Simulation summary

We ran r2SCAN on BaLa(BO$_3$)$_2$ (C2/c) and found that its nearest-neighbour B–O distance is 1.36 angstrom, its nearest-neighbour La–O distance is 2.42 angstrom and its nearest-neighbour Ba–O distance is 2.72 angstrom.

We ran r2SCAN on FeCo$_5$Ga$_2$ (I4/mmm) and found that its magnetization M is 1.36 μB/atom.

We ran r2SCAN on ZrVNi (Imma) and found that its number of electrons in occupied 4d states per Zr atom is 3.2, its occupied Zr 4d band centre relative to E$_F$ is -1.95 eV, its number of electrons in occupied 3d states per V atom is 4.0, its occupied V 3d band centre relative to E$_F$ is -1.54 eV, its number of electrons in occupied 3d states per Ni atom is 8.7 and its occupied Ni 3d band centre relative to E$_F$ is -2.47 eV.

When C$_{17}$H$_{12}$BrClN$_2$O (P$\bar{1}$) is calculated with r²SCAN+rVV10, the nearest-neighbour C–Br distance is 1.90 angstrom.

We ran r2SCAN on Ti$_2$IrSi$_2$ (P4/mbm) and found that its elastic modulus c$_{11}$ is 400 GPa, its elastic modulus c$_{12}$ is 148 GPa, its elastic modulus c$_{13}$ is 105 GPa, its elastic modulus c$_{33}$ is 278 GPa, its elastic modulus c$_{44}$ is 127 GPa and its elastic modulus c$_{66}$ is 148 GPa.

When TiMoSn4 (I4/mcm) is calculated with r2SCAN, the G is 64.4 GPa, the Young modulus is 160 GPa, the Poisson ratio (ν) is 0.25, the calculated density is 7.90 g/cm3, the bulk modulus under hydrostatic loading is 105 GPa and the universal anisotropy is 0.09.

We ran r2SCAN on HfNbMo (Imma) and found that its electric field gradient (EFG) V$_{zz}$ at hafnium nuclei is 1.14 ×10²¹ V/m², its hafnium electric field gradient (EFG) asymmetry parameter is 0.01, its absolute value of the nuclear quadrupole coupling constant of hafnium is 92.9 MHz, its frequency of the uppermost Hf NQR line is 19.9 MHz, its electric field gradient (EFG) V$_{zz}$ at niobium nuclei is 2.87 ×10²¹ V/m² and its niobium electric field gradient (EFG) asymmetry parameter is 0.20.

We ran r2SCAN on La$_{12}$Ni$_6$P (Im$\bar{3}$) and found that its calculated density is 6.57 g/cm3.

When Tl$_{10}$Hg$_3$Cl$_{16}$ (I4/m) is calculated with r²SCAN+rVV10, the occupied Cl 3p band center relative to the valence band maximum is -1.82 eV.

When Ca$_{16}$Mg$_3$Sn$_{13}$ (Amm2) is calculated with r2SCAN, the Ca-3d N(E$_F$) per eV per Ca atom is 0.22, the Sn-5s N(E$_F$) per eV per Sn atom is 0.005 and the Sn-5p N(E$_F$) per eV per Sn atom is 0.49.

We ran r²SCAN+rVV10 on C$_{16}$H$_{26}$N$_2$S$_2$ (P$\bar{1}$) and found that its E$_{hull}$ is 138 meV/atom, its cohesive energy (E$_{coh}$) is 4.42 eV atom⁻¹ and its calculated density is 1.27 g/cm3.

We ran r²SCAN with spin–orbit coupling on RbAuPSe2S (C2/m) and found that its spin-orbit-induced spin splitting in the valence band is 0.00 meV, its spin-splitting parameter α of the valence band is 0.00 eV Å, its spin splitting Δ$_{CB}$ is 0.00 meV and its conduction-band spin-splitting coefficient α is 0.00 eV Å.

We ran r²SCAN+U on CsSrPuBr$_6$ (P$\bar{3}$1c) and found that its Pu spin moment magnitude (with SOC) is 4.65 μB and its net spin moment μ$_S$ from a spin-orbit calculation is 4.86 μB per formula unit.

We ran r²SCAN+rVV10 on Ba$_2$SrGaO (P4/mmm) and found that its nearest-neighbour Sr–O distance is 2.49 angstrom, its nearest-neighbour Ba–O distance is 2.74 angstrom and its nearest-neighbour Ba–Ga distance is 3.70 angstrom.

We ran r2SCAN on ZrPd$_6$Zn (P4/mmm) and found that its Zr-4d N(E$_F$) per eV per Zr atom is 0.49, its Pd-4d N(E$_F$) per eV per Pd atom is 0.66 and its Zn-3d N(E$_F$) per eV per Zn atom is 0.013.

We ran r2SCAN on NiCuSn4 (P4/mmm) and found that its nearest-neighbour Ni–Sn distance is 2.72 angstrom and its nearest-neighbour Cu–Sn distance is 2.76 angstrom.

We ran r²SCAN+U+rVV10 on Cs$_3$Mn$_2$SnBr$_9$ (P$\bar{3}$m1) and found that its conduction-band effective mass is 0.38 mₑ.

When MgZn$_4$Ga (F$\bar{4}$3m) is calculated with r2SCAN, the bare intraband plasma frequency ħω_p is 8.09 eV, the lowest plasmon energy is 12.41 eV, the quasi-static Q$_{LSPR}$ (−ε$_1$/ε$_2$) at 633 nm is 2.0, the total solar absorptance of an opaque surface is 13 %, the daylight transmittance of a 10 nm film is 12 % and the absorptive part ε$_2$ of the interband dielectric function averaged from 800 to 2500 nm is 102.

When Ta$_2$VRh (P4/mmm) is calculated with r2SCAN, the V spin moment magnitude (with SOC) is 0.36 μB and the net spin moment μ$_S$ from a spin-orbit calculation is 0.30 μB per formula unit.

When Ba$_{12}$InC$_{18}$H$_4$ (C2/m) is calculated with r²SCAN+rVV10, the calculated density is 4.43 g/cm3.

When Ta$_2$PdSe$_6$ (C2/m) is calculated with r²SCAN+rVV10, the bulk modulus B is 42 GPa.

We ran r2SCAN on YRh$_6$As$_4$ (P$\bar{6}$m2) and found that its resistivity–mean free path product along the worst axis is 23.0 ×10⁻¹⁶ Ω m².

When trisodium oxybromide antiperovskite is calculated with r²SCAN shifted to the HSE06 gap, the static refractive index n(0) is 1.68, the optical dielectric constant is 2.83, the refractive index at 589 nm is 1.73, the Abbe coefficient is 20, the direct absorption onset at α = 1 μm⁻¹ is 3.40 eV and the calculated absorption onset energy minus bandgap is 0.01 eV.

We ran r2SCAN on Fe$_2$Co$_4$GaSi (R$\bar{3}$m) and found that its local magnetic moment on Fe is 3.00 μB and its local magnetic moment on Ga is -0.05 μB.